formula & case & theory & remark & core-level Hf 4f7/2 binding-energy shift (relative to the substrate's own line) [eV] \\
\hline
hydroxyl-covered monoclinic HfO2(-111) with OH densities of 2.3 nm⁻² (terminal) and 2.3 nm⁻² (bridging) & surface Hf atom (bonded to 7 O, and to F of the adsorbate; 1.9 Å below the adsorbate-free surface's top heavy atom) beside intact adsorbed WF6, adsorbed at a surface density of 0.76 × 10¹⁴ per cm² & HSE06 ΔSCF on r2SCAN+rVV10 geometries & its lab check passed, but had no case like this; less sure for a transition metal in a compound & 0.45 \\